Calculated properties

crystal  system  method  mean r(Nb–N) [Å]  shortest intermolecular hydrogen–hydrogen contact distance [Å]  closest approach of carbon and hydrogen atoms in different molecules [Å]  shortest intermolecular carbon–carbon contact distance [Å]
solid Nb(C5H15N2Si)2(NHtBu)(NtBu) (C5H15N2Si has SMILES CN(C)[N-][Si](C)(C)C)  P21/c molecular crystal, primitive cell of 4 formula units, disorder represented by an ordered model  rev-vdW-DF2  2.104  2.13  2.81  3.48